Computed values

| compound | space group | system | theory | remark | result |
|---|---|---|---|---|---|
| α-quartz silica | - | Au substituting for Si, net spin 1 μB at charge -2 and 0 μB at charge -3, in a metastable form at charge -2 | HSE | an unsure charge correction | (-2/-3) level relative to the valence band maximum 6.58 eV; (-2/-3) level's depth below the conduction band minimum 1.24 eV |
| Ti on Hf's site in free-standing monolayer 1T-HfS2 | - | - | dielectric-dependent range-separated hybrid r2SCAN | a charge is only barely stable; such values missed their lab check | (-1/-2) level relative to the valence band maximum 3.05 eV; (-1/-2) level's depth below the conduction band minimum 0.01 eV; defect level ε(-1/-2) with respect to the vacuum level -4.45 eV |
| monoclinic hafnium oxide | - | complex formed by interstitial H and interstitial N, net spin 0 μB at charge +2 and 1 μB at charge +1, in a metastable form at charge +1 | HSE | one charge is never the lowest (negative U) | (+2/+1) level relative to the valence band maximum 5.03 eV; (+2/+1) level's depth below the conduction band minimum 0.69 eV |
| β-silicon nitride | P63/m, no. 176 | Zr substituting for Si, net spin 1 μB at charge -1 and 0 μB at charge -2 | r²SCAN | this method missed its lab check | (-1/-2) level relative to the valence band maximum 4.51 eV; (-1/-2) level's depth below the conduction band minimum 0.48 eV |
| θ-Al2O3 | C2/m | vacancy of Al next to a vacancy of O, in its lowest form at each charge | HSE | not checked against measurements | (0/-1) level relative to the valence band maximum 1.62 eV; rate of change with pressure of ET − EV for the (0/-1) level 6 meV/GPa; pressure coefficient of EC − ε(0/-1) 39 meV/GPa |
| interstitial O in amorphous In-Ga-Zn oxide (In:Ga:Zn = 3:1:2) | - | at a site where it rests at charge 0 as a peroxide ion, with O bonded to Ga at 1.86 Å, In at 2.27 Å, and O bonded to Zn at 2.02 Å, In at 2.32 Å | r²SCAN | a learned potential made the glass; not checked against measurements, and a related check on crystals missed; one site in one model | (0/-2) level relative to the valence band maximum 0.82 eV |
| ZnInGaO4 (indium gallium zinc oxide) | R3m, no. 160 | interstitial Ag | r2SCAN with HSE06 band edges | a lower state may be missing; less sure for a partly filled d or f shell; an unsure finite-size correction; the host's gap may be too narrow | (+3/+2) level relative to the valence band maximum 0.41 eV; (+3/+2) level's depth below the conduction band minimum 2.62 eV |
| t-zirconia | - | Mo substituting for Zr | HSE | less sure for a partly filled d or f shell; the host's gap may be too narrow | (+2/+1) level relative to the valence band maximum 2.78 eV; (+2/+1) level's depth below the conduction band minimum 2.96 eV; (+1/0) level relative to the valence band maximum 3.07 eV; (+1/0) level's depth below the conduction band minimum 2.67 eV; (0/-1) level relative to the valence band maximum 4.88 eV; (0/-1) level's depth below the conduction band minimum 0.86 eV |
| Fe interstitial inside the layer of free-standing monolayer 2H-MoTe2 | - | - | dielectric-dependent range-separated hybrid r2SCAN | the defect holds the carrier little better than the perfect sheet does; such values missed their lab check | (-1/-2) level relative to the valence band maximum 2.34 eV; (-1/-2) level's depth below the conduction band minimum -0.44 eV; defect level ε(-1/-2) with respect to the vacuum level -3.06 eV |
| Ir-for-Mo substitution in a freestanding 2H-phase MoS2 monolayer | - | - | dielectric-dependent range-separated hybrid r2SCAN | such values missed their lab check | (+2/+1) level relative to the valence band maximum 0.19 eV; (+2/+1) level's depth below the conduction band minimum 2.56 eV; defect level ε(+2/+1) with respect to the vacuum level -6.47 eV; (+1/0) level relative to the valence band maximum 1.30 eV; (+1/0) level's depth below the conduction band minimum 1.45 eV; defect level ε(+1/0) with respect to the vacuum level -5.35 eV |
| 4H-silicon carbide | - | Ta substituting for Si, in its lowest form at each charge | HSE | not checked against measurements | (0/-1) level relative to the valence band maximum 3.10 eV; rate of change with pressure of ET − EV for the (0/-1) level 5 meV/GPa; pressure coefficient of EC − ε(0/-1) -3 meV/GPa |
| InAl7N8 | Cm, no. 8 | Co substituting for In, an ordered alloy | DD-RSH-CAM | less sure for a partly filled d or f shell; a charge may not be stable; this method missed its lab check | (+3/+1) level relative to the valence band maximum 0.04 eV; (+3/+1) level's depth below the conduction band minimum 5.19 eV |
| diamond cubic Si | Fd-3m | interstitial P | DD-RSH-CAM | a lower state may be missing; a charge may not be stable; this method missed its lab check | (+1/0) level relative to the valence band maximum 0.63 eV; (+1/0) level's depth below the conduction band minimum 0.46 eV; (0/-1) level relative to the valence band maximum 0.68 eV; (0/-1) level's depth below the conduction band minimum 0.41 eV |
| wurtzite gallium nitride | P63mc, no. 186 | Pb substituting for Ga, net spin 0 μB at charge +1 and 1 μB at charge 0 | HSE | - | (+1/0) level relative to the valence band maximum 2.73 eV; (+1/0) level's depth below the conduction band minimum 0.48 eV |
| 2H-tungsten disulfide | P63/mmc, no. 194 | Cl substituting for S | r2SCAN+rVV10 with HSE06 band edges | a charge may not be stable; this method missed its lab check | (0/-1) level relative to the valence band maximum 1.53 eV; (0/-1) level's depth below the conduction band minimum 0.05 eV |
| Al7BN8 | Cm, no. 8 | interstitial As, an ordered alloy | r2SCAN with HSE06 band edges | a lower state may be missing; a charge may not be stable; the carriers may be the host's own; the host's gap may be too narrow | (-2/-3) level relative to the valence band maximum 4.98 eV; (-2/-3) level's depth below the conduction band minimum 0.10 eV |